r²SCAN+D3(BJ)-ATM run on As1 O4 Pd1(110) (I41md), 6.9 Å film finished: surface energy σ = 0.56 J/m²
GGA-PBEsol run on ordered Bi2S1.5Se1.5(110) (Pmc21), 7.8 Å film finished: surface energy σ = 0.39 J/m²
r²SCAN+SOC run on Cu3 Pd4 Sn2(001) (C2/m), 15.9 Å film (remark: doubtful: it includes the strain energy of another functional's geometry) finished: surface energy σ = 1.55 J/m²
PET-MAD-S 1.6 (machine-learned potential) run on Zr3RhPd2Al3 (P-62m), (10-10) surface, 6.2 Å film finished: surface energy σ = 2.05 J/m²
HSE run on La2 Mg1(100) (Cmcm), 3.8 Å film (remark: doubtful: it includes the strain energy of another functional's geometry) finished: surface energy σ = 0.83 J/m²
HSEsol run on stishovite (SiO2), (110) face, 8.9 Å film (remark: doubtful: it includes the strain energy of another functional's geometry) finished: surface energy σ = 1.61 J/m²; vs experimental value: SiO2 (phase not stated): mean surface energy = 0.3 J/m²
LDA run on Pt3 Zn2(110) (P4/mmm), 7.9 Å film (remark: doubtful: it includes the strain energy of another functional's geometry) finished: surface energy σ = 2.40 J/m²
r²SCAN run on Sc1 Si1(001) (Pnma), 7.9 Å film finished: surface energy σ = 1.88 J/m²
EAM (force field) run on Al2 Au1 Ti3(010) (Cmmm), 11.7 Å film finished: surface energy σ = 1.05 J/m²
HSE run on Au1 Cu2 Hf3 Zn3(10-10) (P-62m), 6.0 Å film (remark: doubtful: it includes the strain energy of another functional's geometry) finished: surface energy σ = 2.27 J/m²
GGA-PBEsol run on Al5 As1 N1 P3(100) (Imm2), 3.8 Å film finished: surface energy σ = 0.78 J/m²
LDA run on AlB2-type TaB2(11-20), 7.7 Å film (remark: doubtful: it includes the strain energy of another functional's geometry) finished: surface energy σ = 2.97 J/m²